Computed values

Al3GaPAsSb2 in Amm2 / HSE03 / electron effective mass 0.14 electron masses